DFT results

iron monoboride (FeB) in Pnma, non-spin-polarized | BLYP (remark: doubtful: it includes the strain energy of another functional's geometry) | total energy with respect to the ferromagnetically initialised solution: 135.5 meV per Fe atom